r²SCAN with spin–orbit coupling + Boltzmann transport with a constant mean free path predicts that YCuSb2 (No. 129) (relaxed using the r2SCAN functional) (remark: the same calculation in r2SCAN missed its lab check; the mean Hall coefficient's sign depends on the scattering that is assumed; so anisotropic that a polycrystal's value can lie far from the mean) has a Hall carrier density at 295 K from the absolute value of the average Hall coefficient of 16.3 ×10²² cm⁻³ and a carrier Hall mobility normalised to a mean free path of 1 nm at 295 K of 0.188 cm²/Vs.

r²SCAN with spin–orbit coupling + Boltzmann transport with a constant mean free path gives Pt2Si3 (No. 194) (relaxed using the r2SCAN functional) (remark: the same calculation in r2SCAN missed its lab check) a Hall carrier density at 295 K from the absolute value of the average Hall coefficient of 3.52 ×10²² cm⁻³ and a carrier Hall mobility normalised to a mean free path of 1 nm at 295 K of 1.27 cm²/Vs.

PBEsol + Boltzmann transport with a constant mean free path predicts that YNiB4 (No. 139) (relaxed using the r2SCAN functional) (remark: the same calculation in r2SCAN missed its lab check) has a Hall carrier density at 295 K from the absolute value of the average Hall coefficient of 1.34 ×10²² cm⁻³ and a carrier Hall mobility normalised to a mean free path of 1 nm at 295 K of 2.06 cm²/Vs.

r²SCAN with spin–orbit coupling + Boltzmann transport with a constant mean free path gives SrCu (No. 194) (relaxed using the r2SCAN functional) (remark: the same calculation in r2SCAN missed its lab check; without dispersion, so weakly bound layers or chains may lie too far apart) a Hall carrier density at 295 K from the absolute value of the average Hall coefficient of 3.66 ×10²² cm⁻³ and a carrier Hall mobility normalised to a mean free path of 1 nm at 295 K of 0.861 cm²/Vs.

PBEsol + Boltzmann transport with a constant mean free path predicts that YVB4 (Pbam) (r2SCAN structure, axes c < a < b) (remark: the same calculation in r2SCAN missed its lab check; so anisotropic that a polycrystal's value can lie far from the mean) has a Hall carrier density at 295 K from the absolute value of the average Hall coefficient of 1.02 ×10²² cm⁻³ and a carrier Hall mobility normalised to a mean free path of 1 nm at 295 K of 1.48 cm²/Vs.

PBEsol + Boltzmann transport with a constant mean free path predicts that K (Im-3m) (r2SCAN structure) (remark: the same calculation in r2SCAN missed its lab check) has a Hall carrier density at 295 K from the absolute value of the average Hall coefficient of 1.31 ×10²² cm⁻³ and a carrier Hall mobility normalised to a mean free path of 1 nm at 295 K of 2.09 cm²/Vs.

PBEsol + Boltzmann transport with a constant mean free path predicts that Pt5Bi8I3 (No. 12) (r2SCAN-optimized geometry with lattice parameters b < c < a) (remark: the same calculation in r2SCAN missed its lab check; without dispersion, so weakly bound layers or chains may lie too far apart; so anisotropic that a polycrystal's value can lie far from the mean) has a Hall carrier density at 295 K from the absolute value of the average Hall coefficient of 0.330 ×10²² cm⁻³ and a carrier Hall mobility normalised to a mean free path of 1 nm at 295 K of 3.80 cm²/Vs.

r²SCAN with spin–orbit coupling + Boltzmann transport with a constant mean free path predicts that shandite-type Ni3In2S2 (relaxed using the r2SCAN functional) (remark: the same calculation in r2SCAN missed its lab check; so anisotropic that a polycrystal's value can lie far from the mean) has a Hall carrier density at 295 K from the absolute value of the average Hall coefficient of 18.6 ×10²² cm⁻³ and a carrier Hall mobility normalised to a mean free path of 1 nm at 295 K of 0.162 cm²/Vs.

PBEsol + Boltzmann transport with a constant mean free path gives Heusler LiAg2In (relaxed using the r2SCAN functional) (remark: the same calculation in r2SCAN missed its lab check) a Hall carrier density at 295 K from the absolute value of the average Hall coefficient of 9.78 ×10²² cm⁻³ and a carrier Hall mobility normalised to a mean free path of 1 nm at 295 K of 0.669 cm²/Vs.

HSE06 + Boltzmann transport with a constant mean free path predicts that BaAg2Sn2 (No. 139) (relaxed using the r2SCAN functional) (remark: the same calculation in r2SCAN missed its lab check) has a Hall carrier density at 295 K from the absolute value of the average Hall coefficient of 14.1 ×10²² cm⁻³ and a carrier Hall mobility normalised to a mean free path of 1 nm at 295 K of 0.267 cm²/Vs.

LAK + Boltzmann transport with a constant mean free path gives Hf3Ir5B2 (No. 127) (relaxed using the r2SCAN functional) (remark: the same calculation in r2SCAN missed its lab check; so anisotropic that a polycrystal's value can lie far from the mean; numerically unsure, as it hardly conducts in one direction) a Hall carrier density at 295 K from the absolute value of the average Hall coefficient of 0.123 ×10²² cm⁻³.

r²SCAN + Boltzmann transport with a constant mean free path gives La2CCl (No. 166) (relaxed using the r2SCAN functional) (remark: this method missed its lab check; so anisotropic that a polycrystal's value can lie far from the mean) a Hall carrier density at 295 K from the absolute value of the average Hall coefficient of 1.75 ×10²² cm⁻³ and a carrier Hall mobility normalised to a mean free path of 1 nm at 295 K of 1.65 cm²/Vs.

r²SCAN with spin–orbit coupling + Boltzmann transport with a constant mean free path gives LiCa2Ge3 (Pnnm) (r2SCAN structure, axes c < a < b) (remark: the same calculation in r2SCAN missed its lab check; so anisotropic that a polycrystal's value can lie far from the mean; numerically unsure, as it hardly conducts in one direction) a Hall carrier density at 295 K from the absolute value of the average Hall coefficient of 0.685 ×10²² cm⁻³.

HSE06 + Boltzmann transport with a constant mean free path predicts that Ru3Al2B2 (No. 65) (r²SCAN meta-GGA geometry, axes labelled b, a, c from longest to shortest) (remark: the same calculation in r2SCAN missed its lab check) has a Hall carrier density at 295 K from the absolute value of the average Hall coefficient of 6.15 ×10²² cm⁻³ and a carrier Hall mobility normalised to a mean free path of 1 nm at 295 K of 0.641 cm²/Vs.

r²SCAN + Boltzmann transport with a constant mean free path predicts that LaNi2Ge2 (No. 139) (relaxed using the r2SCAN functional) (remark: this method missed its lab check) has a Hall carrier density at 295 K from the absolute value of the average Hall coefficient of 4.43 ×10²² cm⁻³ and a carrier Hall mobility normalised to a mean free path of 1 nm at 295 K of 1.25 cm²/Vs.

r²SCAN + Boltzmann transport with a constant mean free path predicts that NbPtSi (No. 62) (r2SCAN cell and atomic positions, with c > a > b) (remark: this method missed its lab check; the bands' parts of the mean Hall coefficient nearly cancel, so unequal scattering could change even its sign) has a Hall carrier density at 295 K from the absolute value of the average Hall coefficient of 1.92 ×10²² cm⁻³ and a carrier Hall mobility normalised to a mean free path of 1 nm at 295 K of 1.64 cm²/Vs.

r²SCAN + Boltzmann transport with a constant mean free path predicts that L12 zirconium trialuminide (No. 221) (relaxed using the r2SCAN functional) (remark: this method missed its lab check) has a Hall carrier density at 295 K from the absolute value of the average Hall coefficient of 2.58 ×10²² cm⁻³ and a carrier Hall mobility normalised to a mean free path of 1 nm at 295 K of 2.49 cm²/Vs.

PBEsol + Boltzmann transport with a constant mean free path gives ZrSiTe (P4/nmm) (r2SCAN structure) (remark: the same calculation in r2SCAN missed its lab check; without dispersion, so weakly bound layers or chains may lie too far apart; so anisotropic that a polycrystal's value can lie far from the mean) a Hall carrier density at 295 K from the absolute value of the average Hall coefficient of 0.691 ×10²² cm⁻³ and a carrier Hall mobility normalised to a mean free path of 1 nm at 295 K of 3.11 cm²/Vs.

HSE06 + Boltzmann transport with a constant mean free path predicts that SrNi4Sn2 (No. 140) (relaxed using the r2SCAN functional) (remark: the same calculation in r2SCAN missed its lab check) has a Hall carrier density at 295 K from the absolute value of the average Hall coefficient of 7.69 ×10²² cm⁻³ and a carrier Hall mobility normalised to a mean free path of 1 nm at 295 K of 0.554 cm²/Vs.

HSE06 + Boltzmann transport with a constant mean free path gives Sc2Ni2In (No. 127) (relaxed using the r2SCAN functional) (remark: the same calculation in r2SCAN missed its lab check; so anisotropic that a polycrystal's value can lie far from the mean) a Hall carrier density at 295 K from the absolute value of the average Hall coefficient of 0.481 ×10²² cm⁻³ and a carrier Hall mobility normalised to a mean free path of 1 nm at 295 K of 6.04 cm²/Vs.

r²SCAN with spin–orbit coupling + Boltzmann transport with a constant mean free path gives hexagonal barium zirconium selenide (relaxed using the r2SCAN functional) (remark: the same calculation in r2SCAN missed its lab check; without dispersion, so weakly bound layers or chains may lie too far apart; its Fermi surface is small, so slight doping could change this greatly; it has a gap, or nearly one, in some functional, so may be no metal; the mean Hall coefficient's sign depends on the scattering that is assumed; may not be converged) a Hall carrier density at 295 K from the absolute value of the average Hall coefficient of 0.0239 ×10²² cm⁻³ and a carrier Hall mobility normalised to a mean free path of 1 nm at 295 K of 1.35 cm²/Vs.

PBEsol + Boltzmann transport with a constant mean free path predicts that L12 YIn3 (relaxed using the r2SCAN functional) (remark: the same calculation in r2SCAN missed its lab check) has a Hall carrier density at 295 K from the absolute value of the average Hall coefficient of 29.9 ×10²² cm⁻³ and a carrier Hall mobility normalised to a mean free path of 1 nm at 295 K of 0.186 cm²/Vs.

LAK + Boltzmann transport with a constant mean free path predicts that LaPd2In (P63/mmc) (r2SCAN structure) (remark: the same calculation in r2SCAN missed its lab check) has a Hall carrier density at 295 K from the absolute value of the average Hall coefficient of 2.32 ×10²² cm⁻³ and a carrier Hall mobility normalised to a mean free path of 1 nm at 295 K of 1.95 cm²/Vs.

LAK + Boltzmann transport with a constant mean free path predicts that Y3Ru (No. 62) (r²SCAN meta-GGA geometry, axes labelled b, a, c from longest to shortest) (remark: the same calculation in r2SCAN missed its lab check) has a Hall carrier density at 295 K from the absolute value of the average Hall coefficient of 4.48 ×10²² cm⁻³ and a carrier Hall mobility normalised to a mean free path of 1 nm at 295 K of 0.383 cm²/Vs.

PBEsol + Boltzmann transport with a constant mean free path gives LaAuSn (P63mc) (r2SCAN structure) (remark: the same calculation in r2SCAN missed its lab check; its Fermi surface is small, so slight doping could change this greatly) a Hall carrier density at 295 K from the absolute value of the average Hall coefficient of 0.264 ×10²² cm⁻³ and a carrier Hall mobility normalised to a mean free path of 1 nm at 295 K of 1.29 cm²/Vs.

PBEsol + Boltzmann transport with a constant mean free path gives Pd5AgP (No. 123) (relaxed using the r2SCAN functional) (remark: the same calculation in r2SCAN missed its lab check) a Hall carrier density at 295 K from the absolute value of the average Hall coefficient of 4.23 ×10²² cm⁻³ and a carrier Hall mobility normalised to a mean free path of 1 nm at 295 K of 1.19 cm²/Vs.

PBEsol + Boltzmann transport with a constant mean free path gives MgGa2 (Pbam) (r2SCAN structure, axes c < a < b) (remark: the same calculation in r2SCAN missed its lab check; so anisotropic that a polycrystal's value can lie far from the mean) a Hall carrier density at 295 K from the absolute value of the average Hall coefficient of 2.24 ×10²² cm⁻³ and a carrier Hall mobility normalised to a mean free path of 1 nm at 295 K of 1.68 cm²/Vs.

r²SCAN + Boltzmann transport with a constant mean free path gives LaNi2Si (No. 166) (relaxed using the r2SCAN functional) (remark: this method missed its lab check; so anisotropic that a polycrystal's value can lie far from the mean) a Hall carrier density at 295 K from the absolute value of the average Hall coefficient of 2.40 ×10²² cm⁻³ and a carrier Hall mobility normalised to a mean free path of 1 nm at 295 K of 2.21 cm²/Vs.

LAK + Boltzmann transport with a constant mean free path gives Sc5Si3 (P63/mcm) (r2SCAN structure) (remark: the same calculation in r2SCAN missed its lab check) a Hall carrier density at 295 K from the absolute value of the average Hall coefficient of 0.719 ×10²² cm⁻³ and a carrier Hall mobility normalised to a mean free path of 1 nm at 295 K of 2.69 cm²/Vs.

PBEsol + Boltzmann transport with a constant mean free path predicts that ZrNiH3 (Cmcm) (r2SCAN structure, axes a < c < b) (remark: the same calculation in r2SCAN missed its lab check) has a Hall carrier density at 295 K from the absolute value of the average Hall coefficient of 6.13 ×10²² cm⁻³ and a carrier Hall mobility normalised to a mean free path of 1 nm at 295 K of 0.710 cm²/Vs.

r²SCAN with spin–orbit coupling + Boltzmann transport with a constant mean free path predicts that ordered Mg0.5Zn0.5Ag (No. 225) (relaxed using the r2SCAN functional) (remark: the same calculation in r2SCAN missed its lab check) has a Hall carrier density at 295 K from the absolute value of the average Hall coefficient of 11.5 ×10²² cm⁻³ and a carrier Hall mobility normalised to a mean free path of 1 nm at 295 K of 0.615 cm²/Vs.

r²SCAN + Boltzmann transport with a constant mean free path gives Nb5Se4 (I4/m) (r2SCAN structure) (remark: this method missed its lab check) a Hall carrier density at 295 K from the absolute value of the average Hall coefficient of 1.87 ×10²² cm⁻³ and a carrier Hall mobility normalised to a mean free path of 1 nm at 295 K of 1.62 cm²/Vs.